Simulation summary

1. Au4B4TeSSe6 (P1), on the lattice of Ag4B4TeSSe6: hybrid DFT (HSE06) (remark: doubtful: the result may have an error that comes from the set-up or the analysis) average Au-site bond length (first coordination sphere) 2.766 Å